| Formula | System | Functional | Remark | Result |
|---|---|---|---|---|
| Bi5 cluster on Ta(110) | most stable three-dimensional or standing geometry | r2SCAN+rVV10 | - | shortest intracluster Bi–Bi distance 2.82 Å; shortest adsorbate–Ta(surface) distance 2.82 Å; cluster charge by Bader (QTAIM) partitioning -1.40 e; Σm_Hirshfeld over the cluster atoms (spin only) 0.0 μ_B; adhesion energy relative to the free cluster frozen in its supported geometry (positive = bound) 9.82 eV |
| monolayer WSe2 with an adsorbed Bi_6 cluster | most stable three-dimensional or standing geometry | r2SCAN+rVV10 | - | shortest intracluster Bi–Bi distance 3.01 Å; shortest adsorbate–Se(surface) distance 3.71 Å; cluster charge by Bader (QTAIM) partitioning 0.17 e; Σm_Hirshfeld over the cluster atoms (spin only) 0.0 μ_B; adhesion energy relative to the free cluster frozen in its supported geometry (positive = bound) 1.00 eV |
| Bi_6 on Si(100)-(2×1) fully terminated by H at one H per dimer atom | lowest-energy structure lying parallel to the surface | r2SCAN+rVV10 | the flat form isn't level | shortest intracluster Bi–Bi distance 2.85 Å; shortest adsorbate–H(surface) distance 3.15 Å; cluster charge by Bader (QTAIM) partitioning 0.13 e; Σm_Hirshfeld over the cluster atoms (spin only) 0.2 μ_B; adhesion energy relative to the free cluster frozen in its supported geometry (positive = bound) 0.84 eV |
| Bi4 cluster on Mo(110) | lowest-energy structure lying parallel to the surface | r2SCAN+rVV10 | - | shortest intracluster Bi–Bi distance 3.24 Å; shortest adsorbate–Mo(surface) distance 2.75 Å; cluster charge by Bader (QTAIM) partitioning -0.73 e; Σm_Hirshfeld over the cluster atoms (spin only) 0.0 μ_B; adhesion energy relative to the free cluster frozen in its supported geometry (positive = bound) 13.15 eV |
| Bi_3 cluster on bare TaN(100) with a distorted cubic structure of the substrate | lowest-energy structure lying parallel to the surface | PBEsol | a soft, vacancy-free slab, unlike the real crystal | shortest intracluster Bi–Bi distance 2.95 Å; shortest adsorbate–Ta(surface) distance 2.96 Å; cluster charge by Bader (QTAIM) partitioning -0.48 e; Σm_Hirshfeld over the cluster atoms (spin only) 0.0 μ_B; adhesion energy relative to the free cluster frozen in its supported geometry (positive = bound) 4.55 eV |